DFT results

crystal	space group	method	result
orthorhombic Sb(SH)S	Pnma, #62	r2SCAN+rVV10	minimum hydrogen–sulfur bond distance d_min 1.35 Å; minimum antimony–sulfur bond distance d_min 2.46 Å
trigonal Mg₆Rh₂Pt	P3̄m1, #164	r2SCAN	minimum magnesium–platinum bond distance d_min 2.55 Å; minimum magnesium–rhodium bond distance d_min 2.66 Å
Bi2ScRhO6	P21/c	r2SCAN	minimum rhodium–oxygen bond distance d_min 2.05 Å; minimum scandium–oxygen bond distance d_min 2.10 Å; minimum bismuth–oxygen bond distance d_min 2.24 Å
orthorhombic La₂PdIn₃	Pmm2, #25	r2SCAN	minimum palladium–indium bond distance d_min 2.76 Å; smallest indium–indium separation d_min 2.87 Å; minimum lanthanum–palladium bond distance d_min 3.24 Å; minimum lanthanum–indium bond distance d_min 3.27 Å
Y6Ge2AsTe3	C2/m	r2SCAN+rVV10	minimum yttrium–germanium bond distance d_min 2.85 Å; minimum yttrium–arsenic bond distance d_min 2.90 Å; minimum yttrium–tellurium bond distance d_min 3.13 Å
orthorhombic caesium chlorochromate (CsCrO₃Cl)	Pnma, #62	r2SCAN	minimum chromium–oxygen bond distance d_min 1.60 Å; minimum chromium–chlorine bond distance d_min 2.18 Å; minimum cesium–oxygen bond distance d_min 3.22 Å
monoclinic Na₃Ba₂PaS₆	C2/m, #12	r2SCAN+rVV10	minimum protactinium–sulfur bond distance d_min 2.65 Å; minimum sodium–sulfur bond distance d_min 2.85 Å; minimum barium–sulfur bond distance d_min 3.08 Å
triclinic SrNpO₂(SeO₃)₂	P1̄, #2	r2SCAN+U	minimum selenium–oxygen bond distance d_min 1.67 Å; minimum neptunium–oxygen bond distance d_min 1.76 Å; minimum strontium–oxygen bond distance d_min 2.45 Å
hexagonal Hf₅Ge₃P	P6₃/mcm, #193	r2SCAN	minimum hafnium–phosphorus bond distance d_min 2.56 Å; minimum hafnium–germanium bond distance d_min 2.76 Å; smallest hafnium–hafnium separation d_min 2.85 Å
CuN4S4Cl2	Pnma	r2SCAN+rVV10	minimum nitrogen–sulfur bond distance d_min 1.62 Å; minimum copper–chlorine bond distance d_min 2.28 Å
orthorhombic Ca₄Cu₃Ga	Pmm2, #25	r2SCAN	smallest copper–copper separation d_min 2.44 Å; minimum copper–gallium bond distance d_min 2.48 Å; minimum calcium–copper bond distance d_min 2.99 Å; minimum calcium–gallium bond distance d_min 3.09 Å
orthorhombic Fe₃Ni₄Pt	Pmma, #51	r2SCAN	smallest nickel–nickel separation d_min 2.48 Å; minimum iron–nickel bond distance d_min 2.50 Å; minimum iron–platinum bond distance d_min 2.56 Å
hexagonal La₅Pb₃As	P6₃/mcm, #193	r2SCAN	minimum lanthanum–arsenic bond distance d_min 2.98 Å; minimum lanthanum–lead bond distance d_min 3.39 Å
tetragonal Rb₃TlI₄	I4/mmm, #139	r2SCAN+rVV10	minimum thallium–iodine bond distance d_min 3.52 Å; minimum rubidium–iodine bond distance d_min 3.61 Å
tetragonal La₅Pd₂Al	I4/mcm, #140	r2SCAN	smallest palladium–palladium separation d_min 3.01 Å; minimum lanthanum–palladium bond distance d_min 3.12 Å; minimum lanthanum–aluminum bond distance d_min 3.41 Å
orthorhombic PtZn₃	Pmmn, #59	r2SCAN	smallest zinc–zinc separation d_min 2.61 Å; minimum platinum–zinc bond distance d_min 2.66 Å